Simulation summary

[DD-r2SCANH with spin-orbit coupling] Li2(OH)I (space group Pnma): difference between the lowest direct and fundamental band gaps (E_dir − Eg) in DD-r2SCANH = 0.00 eV
[HSE06, with the vacuum from r2SCAN+rVV10] alpha-zirconium nitride iodide, (001) facet: E_vac − E_VBM (HSE06) = 6.42 eV, HSE06 electron affinity of the most stable surface = 4.23 eV
[VASP (RPBE)] Pd3Au/Pt/Au(111) at −2% strain, 250 °C: lowest exchange energy Eex with the second layer = 0.02 eV, energy of adsorption of CO on the surface = -1.73 eV, νM–CO (atop) = 453 cm⁻¹, stretching frequency ν(C–O) for top-site CO = 2064 cm⁻¹
[r²SCAN] Cs2GaF5 (space group I4mm): E_form = -3.00 eV/atom
[RPBE] CaThZr2Sb2 (space group Pmma), (001) facet: non-dissociative N2 adsorption energy with the RPBE functional = -0.47 eV
[r²SCAN] Ge4TeS3 (space group R3): computed energy band gap = 0.83 eV
[our DFT code (r2SCAN)] SnS, doped with 10^19.6 cm⁻³ Na, grown at 550 °C with anion share 1 (remark: in holes, at the solubility limit): log₁₀ of the upper limit on doping in cm⁻³ = 20.55
[r²SCAN] HfIrSn (space group P-62m): volume per atom = 19.0 A^3/atom